We ran DFT-r2SCAN on Ga2 Sb2 Zr5 (Cmce) and found that its real relative permittivity (n² − k²) at 633 nm is 3.4 and its ε″(633 nm) is 16.